Simulation summary

Zn<sub>2</sub>SnSiO<sub>6</sub> (space group R3) by GW (G0W0@PBE) → calculated bandgap 3.96 eV
MgHgZnTe<sub>3</sub> (space group Imm2), +1.8% shear strain between [010] and [001] by TPSS → calculated bandgap 0.85 eV
SrAgTeBr (space group P4/nmm), on the lattice of SrAgTeCl by DFT-PBEsol → calculated bandgap 1.51 eV
V<sub>2</sub>AlC MAX phase (space group P6<sub>3</sub>/mmc), +0.75% biaxial strain in the (10-10) plane by PBEsol+DMFT → calculated bandgap 0.00 eV; vs experiment: unstrained V2AlC (MAX phase, P63/mmc): band gap 0 eV (a metal, no gap)
TiPt<sub>2</sub>Al<sub>4</sub> (space group R-3m), +1.5% biaxial strain in the (11-20) plane by OFR2 → calculated bandgap 0.00 eV
Na<sub>2</sub>Li<sub>2</sub>MgZnTe<sub>4</sub> (space group Cm), +2.4% uniaxial strain along [010] by DFT-HSE06 → calculated bandgap 1.92 eV
CoRuCu10 (space group Cm), Cm order by HSEsol → calculated bandgap 0.00 eV
CH<sub>3</sub>SiNO (space group Pnma), at 6 GPa by evGW0@r2SCAN → calculated bandgap 8.71 eV
anti-ThCr2Si2-type Er<sub>2</sub>BiO<sub>2</sub> (space group I4/mmm), at 2.5 GPa by r2SCAN+SOC → calculated bandgap 0.00 eV
BaO (space group Pm-3m), on the lattice of SrO by DFT-r2SCAN (remark: doubtful) → calculated bandgap 2.07 eV; vs experiment: unstrained BaO (rocksalt, Fm-3m): band gap 4.0 eV
SnPbSi<sub>4</sub>CGe<sub>5</sub> (space group R3) by optB86b-vdW → calculated bandgap 0.00 eV
RbInBiH (space group P3m1) by optB88-vdW (remark: doubtful: the gap is so narrow that the bands may be crossed or inverted) → calculated bandgap 0.06 eV
Ag<sub>3</sub>BiO<sub>4</sub> (space group Amm2) by mBEEF → calculated bandgap 0.00 eV
AlSc<sub>2</sub>CSn (space group P4/mmm) by LAK → calculated bandgap 0.00 eV
Ni<sub>4</sub>B (space group R-3m) by PBEsol+SOC → calculated bandgap 0.00 eV
Nb<sub>3</sub>WCo<sub>2</sub>Ge<sub>3</sub> (space group Amm2) by HLE17 → calculated bandgap 0.00 eV
SiO2 (space group P21), +4.5% shear strain between [100] and [010] by DFT-PBEsol → calculated bandgap 5.55 eV; vs experiment: unstrained SiO2 (phase not stated): band gap 9.0 eV (300 K)
GaAl<sub>5</sub>P<sub>5</sub>As (space group P3m1), -3.6% biaxial strain in the (0001) plane by sX-LDA → calculated bandgap 1.10 eV
C<sub>2</sub>H<sub>4</sub>N<sub>2</sub>Se<sub>2</sub> (space group P2<sub>1</sub>/c) by HSE06+D3 → calculated bandgap 2.64 eV
V<sub>3</sub>HfCN<sub>3</sub> (space group P4/mmm) by DFT-PBEsol → calculated bandgap 0.00 eV
MnPb<sub>3</sub>O<sub>8</sub> (space group R-3m) by LDA+U → calculated bandgap 0.00 eV
NaLiCa<sub>2</sub>I<sub>6</sub> (space group R3) by HSEsol → calculated bandgap 4.88 eV
CaPdSn4 (space group Cmcm) by GAM → calculated bandgap 0.00 eV
In<sub>2</sub>PbCl<sub>2</sub>Br<sub>2</sub> (space group C2/m), -1.2% biaxial strain in the (001) plane by DD-r2SCANH → calculated bandgap 2.87 eV